Computed values

DFT (PBEsol) gives ordered In0.5GaAl0.5O3 (R3) an atomic volume of 10.1 Å3/atom.